Q: What does PBE0 give for CsMnCl3 [Pm-3m]?
A: The largest atomic spin magnetic moment is 4.530 Bohr magnetons.

Q: What does DFT-PBEsol give for tetragonal MnBiO4 [I4_1/amd, #141] (90° spin-spiral state)?
A: The largest atomic spin magnetic moment is 1.609 Bohr magnetons and the energy relative to the ferromagnetically initialized state is 6.505 meV per Mn atom.